Simulation summary

triclinic SrGaS$_{3}$ in P$\bar{1}$
functional: r²SCAN
volume: 23.6 Å³/atom